Q: What does ωB97M-V//ωB97X-D3(BJ) give for the gas-phase ion-pair formation e⁻ + Hf(MeCp)2Me(OMe) → Hf(MeCp)2(OMe)⁺ + CH3⁻ + e⁻ (remark: not checked against measurements)?
A: The Eth (thermochemical, 0 K) is 8.06 eV.

Task: estimate the PBE0-D3(BJ)//ωB97X-D3(BJ) result for the gas-phase ion-pair process e⁻ + Ge(NH₂)₄ → Ge(NH₂)₃⁺ + NH₂⁻ + e⁻ (remark: not checked against measurements).
Answer: Eth (thermochemical, 0 K) 9.15 eV

Task: estimate the PBE0-D3(BJ)//ωB97X-D3(BJ) result for the gas-phase ion-pair process e⁻ + P(SH)₂ → P(SH)⁺ + SH⁻ + e⁻ (remark: not checked against measurements).
Answer: Eth (thermochemical, 0 K) 8.97 eV

Q: What does B2GP-PLYP-D3(BJ)//ωB97X-D3(BJ) give for the gas-phase ion-pair process e⁻ + Zn(OAc)₂ → Zn(OAc)⁺ + OAc⁻ + e⁻ (remark: not checked against measurements)?
A: The Eth (thermochemical, 0 K) is 9.21 eV.

Q: What does PBE0-D3(BJ)//ωB97X-D3(BJ) give for the gas-phase dissociative electron attachment e⁻ + LaH(OMe)2 → La(OMe)2 + H⁻ (remark: not checked against measurements)?
A: The Eth (thermochemical, 0 K) is 2.06 eV.

Task: estimate the r2SCAN-D4//ωB97X-D3(BJ) result for the gas-phase dissociative electron attachment e⁻ + BMe2(NH3) → BMe2⁻ + NH3 (remark: not checked against measurements).
Answer: Eth (thermochemical, 0 K) 1.00 eV

Q: What does ωB97M-V//ωB97X-D3(BJ) give for the gas-phase dissociative ionization e⁻ + SbCl2(NHMe) → SbCl(NHMe)⁺ + Cl + 2 e⁻ (remark: not checked against measurements)?
A: The Eth (thermochemical, 0 K) is 10.55 eV.

Q: What does r2SCAN-D4//ωB97X-D3(BJ) give for the gas-phase ion-pair formation e⁻ + InMeI2 → InI2⁻ + CH3⁺ + e⁻ (remark: not checked against measurements)?
A: The Eth (thermochemical, 0 K) is 9.22 eV.

Task: estimate the ωB97M-V//ωB97X-D3(BJ) result for the gas-phase dissociative ionization e⁻ + In(hmds) → In⁺ + hmds + 2 e⁻ (hmds: bis(trimethylsilyl)amido) (remark: not checked against measurements).
Answer: Eth (thermochemical, 0 K) 9.26 eV

Task: estimate the PBE0-D3(BJ)//ωB97X-D3(BJ) result for the gas-phase dissociative electron attachment e⁻ + HfCpBr3 → HfBr3⁻ + Cp (remark: not checked against measurements).
Answer: Eth (thermochemical, 0 K) 3.26 eV

Q: What does B2GP-PLYP-D3(BJ)//ωB97X-D3(BJ) give for the gas-phase dissociative ionization e⁻ + Ni(CO)2(CNMe) → Ni(CO)(CNMe) + CO⁺ + 2 e⁻ (CNMe: methyl isocyanide) (remark: not checked against measurements)?
A: The Eth (thermochemical, 0 K) is 15.76 eV.

Q: What does r2SCAN-D4//ωB97X-D3(BJ) give for the gas-phase dissociative ionization e⁻ + GeMe2I2 → GeMeI2 + CH3⁺ + 2 e⁻ (remark: not checked against measurements)?
A: The Eth (thermochemical, 0 K) is 13.03 eV.

Q: What does PBE0-D3(BJ)//ωB97X-D3(BJ) give for the gas-phase dissociative ionization e⁻ + SnH2(OMe) → SnH(OMe)⁺ + H + 2 e⁻ (remark: not checked against measurements)?
A: The Eth (thermochemical, 0 K) is 9.95 eV.

Task: estimate the CCSD(T)//ωB97X-D3(BJ) result for the gas-phase dissociative electron attachment e⁻ + MoMe2 → MoMe⁻ + CH3 (remark: not checked against measurements).
Answer: Eth (thermochemical, 0 K) 1.67 eV

Q: What does PBE0-D3(BJ)//ωB97X-D3(BJ) give for the gas-phase ion-pair formation e⁻ + CoCl(OH) → Co(OH)⁺ + Cl⁻ + e⁻ (remark: not checked against measurements)?
A: The Eth (thermochemical, 0 K) is 8.90 eV.

Q: What does B2GP-PLYP-D3(BJ)//ωB97X-D3(BJ) give for dissociative electron attachment to gas-phase PtF₂ yielding PtF⁻ + F (remark: not checked against measurements)?
A: The Eth (thermochemical, 0 K) is 2.07 eV.